First-principles data

amorphous InGaZnO4 (a-InGaZnO4), Ga atom (bonded to 4 O; 1.62 Å from the defect) at an O vacancy (charge +2; the missing O was bonded to 2 Ga and 1 Zn; nearest metals Ga at 1.6 Å, Zn at 1.9 Å, Zn at 2.5 Å, Ga at 2.8 Å and Zn at 3.1 Å) | DFT-r2SCAN (remark: such values missed their lab check; a learned potential made the glass; includes a lasting rearrangement of the glass) | ⁷¹Ga quadrupole coupling C_Q (eQV_zz/h): -15.2 MHz | asymmetry η_Q of the quadrupole coupling tensor: 0.60